| compound | symmetry | theory | remark | energy of mixing from Rh7Ge and Rh7Si in the Pmm2 structure [meV/atom] |
|---|---|---|---|---|
| orthorhombic Rh$_{14}$SiGe | Fmm2 | r2SCAN+rVV10 | doubtful: it includes the strain energy of another functional's geometry | -0.498 |